First-principles data

K2PdNiH6 [P-3m1], aluminum atom occupying a nickel lattice site (AlNi), 1 out of 6
functional: r²SCAN
N(E) within ~0.4 eV of EF: 0.118 states/eV per atom
DOS spin polarization near EF: -13.60 %